Crystal & Symmetry & System & Method & Remark & Result \\
\hline
short-circuited TiC(001)/KNbO$_3$(001)/TiC(001) heterostructure with KNbO$_3$ in the tetragonal P4mm phase & - & 16 cation planes thick, ending in NbO2 below and KO above, rock-salt TiC strained to fit the film, abrupt single-domain model, polarized away from the top interface, at the interface that the polarization points toward & r2SCAN+rVV10 & not checked against measurements; the electrode is strained by up to 8.1% & 2D density of Nb(film)···Ti(electrode) close contacts 25.4 per nm²; shortest Nb(film)–Ti(electrode) distance 2.99 Å; ⟨d⟩ of Nb(film)–Ti(electrode) contacts 3.00 Å \\
β-Si3N4(0001) with 6.0 OH and 6.0 NH per nm² & - & ordered monolayer of the silanetriol C6H8O3Si (O-H* + R-Si(OH)3 → O-Si(OH)2R* + H2O, R = phenyl) & r2SCAN+rVV10 on rev-vdW-DF2 geometries & not checked against measurements; the silanes aren't cross-linked; a small difference, which magnifies errors & incremental reaction energy per added molecule (2.00 → 4.00 nm⁻², negative if exothermic) -0.7 eV \\
amorphous Al2O3 with 7.2 F per nm² & - & reaction F* + HfCl4 → Cl* + HfFCl3, 1.11 nm² cell, gas at 10 Pa & transition-state theory on ωB97M-V//r2SCAN+rVV10 & r2SCAN+rVV10 missed its lab check on sticking probabilities; a higher saddle may lie on the way; a lower path may exist; one patch of a glass that a learned potential made; other bonds change too; the saddle may be that of another motion; the slab has a lower form; with estimated vibrations & log10 of the reverse rate constant in s⁻¹ at 250 °C 3.9; lg of the reactive collision probability at the surface at 250 °C -0.1 \\
gaseous SbCl2 & - & name: antimony dichloride & ωB97X-D3(BJ) & - & E$_{ZPE}$ 0.056 eV \\
reaction 1/2 [RuCl2(CO)3]2(g) + 1/3 B2H6(g) → Ru(s) + 2/3 BCl3(g) + 3 CO(g) + H2(g) & - & - & optB88-vdW//rev-vdW-DF2 & this method missed its lab check, putting depositions too far uphill & electronic energy change of the reaction, ΔE 2.29 eV; reaction free energy ΔG(T = 200 °C, p$_i$ = 1 bar for each gas) -0.60 eV; reaction free energy ΔG(T = 300 °C, p$_i$ = 1 bar for each gas) -1.14 eV; reaction free energy ΔG(T = 400 °C, p$_i$ = 1 bar for each gas) -1.66 eV \\
near-interfacial nitrogen vacancy in the Al$_2$O$_3$/GaN(0001) system & - & 1.5 Å into the GaN from interface 1, the Ga face, (0001), of GaN against Al2O3, at a site bonded to 4 Ga, Fermi level at the VBM of GaN, against N2 molecules & HISS & one site in one model; the defect moves or rebonds away from this site; includes a wider rearrangement of the stack; not converged with the cell's size; not checked against measurements & formation energy (q = +3) -3.85 eV \\
gas-phase ion-pair formation e⁻ + IrCp(chd) → IrCp⁻ + chd⁺ + e⁻ & - & chd: 1,3-cyclohexadiene & B2GP-PLYP-D3(BJ)//ωB97X-D3(BJ) & not checked against measurements & thermochemical threshold at 0 K 12.07 eV \\
ZrI4 adsorbed on Si-terminated ZrSi2(021) (axes c < a < b) & - & - & optB88-vdW//rev-vdW-DF2 & the same calculation in rev-vdW-DF2 missed its lab check on binding energies; some starts fell apart, so it may be short-lived & G$_{ads}$ (harmonic), 10 Pa, 200 °C -0.86 eV; G$_{ads}$ (harmonic), 10 Pa, 300 °C -0.59 eV; G$_{ads}$ (harmonic), 10 Pa, 400 °C -0.31 eV \\
5-layer stack of BN in Ab Bc Ab Ca Ac stacking & - & stacking written from the bottom layer up, anion sites capitalized & DFT (LDA) & not checked against measurements & valence band maximum with respect to the top-surface vacuum level -6.134 eV; conduction band edge with respect to the vacuum level above the slab -2.128 eV \\
Mo(CO)6 adsorbed on amorphous SiO2 with 2.1 OSiMe3 and 2.1 OH per nm² & - & coverage 0.69 per nm², intact & r2SCAN+rVV10 & not checked against measurements; one small patch, and a learned potential made the glass; the surface is metastable, as it has a lower form & adsorption energy (negative if bound) -0.69 eV \\
gas-phase reaction Al(dmap)(CH3)2 → Al(CH3)2 + dmap & - & dmap: 1-dimethylamino-2-propoxide & r2SCAN+rVV10//PBE0-D3(BJ) & not checked against measurements & molar enthalpy of reaction at 298 K 532.3 kJ/mol \\
a-InGaZnO$_4$ functionalized with OH at 6.9 groups/nm² & - & Cl atom (bonded to In of the surface; accepting an H bond from O) of reacted SiMe3Cl (split into C3H9Si (on O) and Cl (on In)), coverage 0.86 × 10¹⁴ cm⁻² & r2SCAN ΔSCF on r2SCAN+rVV10 geometries & its lab check passed, but had no case like this; one small patch, and a learned potential made the glass; the surface is metastable, as it has a lower form; other products may be lower & Cl 2p3/2 binding energy (referenced to the vacuum level of the adsorbate-free surface, calibrated to one measured line) 203.58 eV \\
Cu & Fm-3m & interstitial I, most stable site, I takes a site of Cu and pushes that atom out, I next to 13 Cu, host Cu displaced off the lattice sites, I taken from I2 gas & RPBE on rescaled r2SCAN geometries & not checked against measurements; the small cell strains the interstitial, raising its energy & heat of solution without zero-point correction 5.66 eV; heat of solution with the ZPE correction calculated in r2SCAN 5.68 eV \\
titanium monosilicide (TiSi) & Pnma & migration of the B interstitial, at the highest-energy transition state for diffusion along [010], B coordinated by 2 Ti and 2 Si & DFT-r2SCAN & - & lower B vibrational frequency ħω normal to the jump path in a rigid host lattice 84 meV; vibrational quantum of B for the higher of two modes orthogonal to the reaction coordinate (rigid host) 112 meV \\
SrGeO$_3$ in its perovskite form & - & equilibrium I4/mcm lattice, pseudocubic axes a, b, c from shortest to longest & DFT (LDA) & the same calculation in PBEsol on the r2SCAN+rVV10 structure missed its lab check; its symmetry isn't settled; the gap is narrow, which makes responses unsure & electronic dielectric constant along a 4.72; optical dielectric constant along the b axis 4.72; high-frequency dielectric constant along c 4.69 \\
tetragonal (P42/nmc) HfO$_2$ co-doped with 12.5 at.% Sc and 12.5 at.% Ta (cation basis) & - & zero stress, one Hf$_{24}$Sc$_4$Ta$_4$O$_{64}$ special quasirandom structure (SQS) & DFT-r2SCAN & not checked against measurements; the tetragonal cell is distorted, and is tetragonal only on average & computed band-gap energy (counting any defect levels) 4.30 eV \\